r²SCAN predicts that rutile GeO2 (P42/mnm) with Nb on 2.08% of the Ge sites (7.5×10²⁰ cm⁻³) (periodic array of neutral dopants, at the undoped r2SCAN lattice, no spin-orbit coupling) (remark: not checked against measurements) has a theoretical ε̄_d(maj) − EV of the in-gap Nb d level, majority spin of 2.38 eV, a theoretical onset of the majority-spin Nb d-derived gap states above the VBM of 2.38 eV, a theoretical top of the majority-spin Nb d impurity band in the band gap, measured from the valence band maximum of 2.39 eV, a percent occupancy of the majority-spin Nb d level in the forbidden gap of 99 % and a Nb weight of the majority-spin Nb d level in the band gap of 79 %. LAK on r²SCAN geometries gives rutile GeO2 (P42/mnm) with Nb on 4.17% of the Ge sites (1.5×10²¹ cm⁻³) (periodic array of neutral dopants, at the undoped r2SCAN lattice, no spin-orbit coupling) (remark: not checked against measurements) a theoretical ε̄_d(maj) − EV of the in-gap Nb d level, majority spin of 2.37 eV, a theoretical onset of the majority-spin Nb d-derived gap states above the VBM of 2.37 eV, a theoretical top of the majority-spin Nb d impurity band in the band gap, measured from the valence band maximum of 2.38 eV, a percent occupancy of the majority-spin Nb d level in the forbidden gap of 100 % and a Nb weight of the majority-spin Nb d level in the band gap of 81 %.